Computed values

* Cu2MgGeTe4 (I-4): PET-MAD-S 1.6 (machine-learned potential) second-order elastic constant C44 26.51 GPa, Hill-averaged Poisson ratio 0.327, v_L (polycrystal) 3.705 km/s, transverse wave speed c_T in a polycrystalline solid 1.878 km/s, θ_D^el 205.2 K
* LiMgZrAu (F-43m): PBEsol second-order elastic constant C44 81.09 GPa, Hill-averaged Poisson ratio 0.243, v_L (polycrystal) 4.763 km/s, transverse wave speed c_T in a polycrystalline solid 2.777 km/s, θ_D^el 353.5 K
* LiLuAg2P2 (P-3m1): PBEsol second-order elastic constant C44 36.27 GPa, Hill-averaged Poisson ratio 0.319, v_L (polycrystal) 4.293 km/s, transverse wave speed c_T in a polycrystalline solid 2.214 km/s, θ_D^el 289.9 K
* Rh2NiIn4 (I4/mmm): SevenNet-0 (machine-learned potential) second-order elastic constant C44 31.38 GPa, Hill-averaged Poisson ratio 0.400, v_L (polycrystal) 3.983 km/s, transverse wave speed c_T in a polycrystalline solid 1.627 km/s, θ_D^el 206.6 K